DFT results

Q: What does HSE06 give for trigonal Ti₂SnPtS₈ in P3m1, #156?
A: The computed band gap is 0.94 eV.

Task: estimate the DD-r2SCANH result for orthorhombic BeCdZnSe₃ in Imm2, #44.
Answer: computed lowest direct band-gap energy E_dir 2.727 eV

Task: estimate the HSE06 result for rhombohedral Mg₃Sn₂S₃Te₂ in R3m, #160.
Answer: computed band gap 0.73 eV

Task: estimate the r2SCAN result for orthorhombic Y₁₀CdAg in Pmmm, #47.
Answer: mass per unit volume 5.012 g/cm3 and avg. NN distance r_NN 3.376 Å